formula; space group; system; method; remark; total effective activation energy along a for diffusion by vacancy pairs (divacancies) at 300 °C, formation plus migration [eV]
Al6Re; Cmcm; 0.2 at.% Re-rich; RPBE + dilute-defect thermodynamics; "the same calculation in r2SCAN missed its lab check on diffusion in compounds; a lower path may exist; may depend on the cell's size"; 6.45